Simulation summary

Calculations on ScOsSi (Pnma) (spin polarization neglected) with r2SCAN meta-GGA yield a computed band gap Eg of 0.00 eV.